First-principles data

r2SCAN+rVV10 run on C glass (density 3.464 g/cm³) (remark: a learned potential made the glass; the glass is under strong stress; this method failed its lab check; its conductivities tend to be low) finished: harmonic Allen-Feldman heat conductivity at 300 K = 3.03 W/mK, thermal diffusivity coefficient at 300 K = 1.57 mm²/s
r2SCAN+rVV10 run on Al2O3-Ta2O5-TiO2 glass (22.6 mol% Ta2O5 and 11.3 mol% TiO2, balance Al2O3) (remark: a learned potential made the glass; this method failed its lab check; its conductivities tend to be low) finished: harmonic Allen-Feldman heat conductivity at 300 K = 1.03 W/mK, thermal diffusivity coefficient at 300 K = 0.424 mm²/s
r2SCAN+rVV10 run on Si0.7Ca0.24Al0.06O0.41N0.88 glass (remark: a learned potential made the glass; this method failed its lab check; its conductivities tend to be low) finished: harmonic Allen-Feldman heat conductivity at 300 K = 1.01 W/mK, thermal diffusivity coefficient at 300 K = 0.502 mm²/s
r2SCAN+rVV10 run on ZnO-Ga2O3-SiO2-SnO2 glass (23.9 mol% SiO2, 17 mol% SnO2 and 13.6 mol% Ga2O3, balance ZnO) (remark: a learned potential made the glass; this method failed its lab check; its conductivities tend to be low) finished: harmonic Allen-Feldman heat conductivity at 300 K = 0.699 W/mK, thermal diffusivity coefficient at 300 K = 0.291 mm²/s
r2SCAN+rVV10 run on amorphous Zn46Sn23Ge17W14 oxide (remark: a learned potential made the glass; this method failed its lab check; its conductivities tend to be low) finished: harmonic Allen-Feldman heat conductivity at 300 K = 0.660 W/mK, thermal diffusivity coefficient at 300 K = 0.272 mm²/s
r2SCAN+rVV10 run on ZrO2-Bi2O3-TiO2 glass (22.4 mol% TiO2 and 17.6 mol% Bi2O3, balance ZrO2) (remark: a learned potential made the glass; this method failed its lab check; its conductivities tend to be low) finished: harmonic Allen-Feldman heat conductivity at 300 K = 0.798 W/mK, thermal diffusivity coefficient at 300 K = 0.339 mm²/s
r2SCAN+rVV10 run on Zn0.74Mg0.26O glass (remark: a learned potential made the glass; this method failed its lab check; its conductivities tend to be low) finished: harmonic Allen-Feldman heat conductivity at 300 K = 0.810 W/mK, thermal diffusivity coefficient at 300 K = 0.298 mm²/s
r2SCAN+rVV10 run on amorphous In66Sn23Zr11 oxide (remark: a learned potential made the glass; this method failed its lab check; its conductivities tend to be low) finished: harmonic Allen-Feldman heat conductivity at 300 K = 0.827 W/mK, thermal diffusivity coefficient at 300 K = 0.333 mm²/s
r2SCAN+rVV10 run on Sb43Se26Ge24Te7 glass (remark: a learned potential made the glass; this method failed its lab check; its conductivities tend to be low) finished: harmonic Allen-Feldman heat conductivity at 300 K = 0.163 W/mK, thermal diffusivity coefficient at 300 K = 0.121 mm²/s
r2SCAN+rVV10 run on Si0.63Ca0.37O0.68N0.63 glass (remark: a learned potential made the glass; this method failed its lab check; its conductivities tend to be low) finished: harmonic Allen-Feldman heat conductivity at 300 K = 0.926 W/mK, thermal diffusivity coefficient at 300 K = 0.451 mm²/s
r2SCAN+rVV10 run on Te58Ge33As9 glass (remark: a learned potential made the glass; this method failed its lab check; its conductivities tend to be low) finished: harmonic Allen-Feldman heat conductivity at 300 K = 0.144 W/mK, thermal diffusivity coefficient at 300 K = 0.115 mm²/s
r2SCAN+rVV10 run on Si0.3B0.15N0.55 glass (density 2.854 g/cm³) (remark: a learned potential made the glass; this method failed its lab check; its conductivities tend to be low) finished: harmonic Allen-Feldman heat conductivity at 300 K = 1.43 W/mK, thermal diffusivity coefficient at 300 K = 0.693 mm²/s
r2SCAN+rVV10 run on SiO0.82N0.79 glass (remark: a learned potential made the glass; this method failed its lab check; its conductivities tend to be low) finished: harmonic Allen-Feldman heat conductivity at 300 K = 1.14 W/mK, thermal diffusivity coefficient at 300 K = 0.603 mm²/s
r2SCAN+rVV10 run on amorphous La46Hf38Si16 oxynitride with 6% N (remark: a learned potential made the glass; this method failed its lab check; its conductivities tend to be low) finished: harmonic Allen-Feldman heat conductivity at 300 K = 0.683 W/mK, thermal diffusivity coefficient at 300 K = 0.312 mm²/s
r2SCAN+rVV10 run on amorphous Si67Ba33 oxide (remark: a learned potential made the glass; this method failed its lab check; its conductivities tend to be low) finished: harmonic Allen-Feldman heat conductivity at 300 K = 0.546 W/mK, thermal diffusivity coefficient at 300 K = 0.304 mm²/s
r2SCAN+rVV10 run on La2O3-ZrO2 glass (43.9 mol% La2O3, balance ZrO2) (remark: a learned potential made the glass; this method failed its lab check; its conductivities tend to be low) finished: harmonic Allen-Feldman heat conductivity at 300 K = 0.817 W/mK, thermal diffusivity coefficient at 300 K = 0.362 mm²/s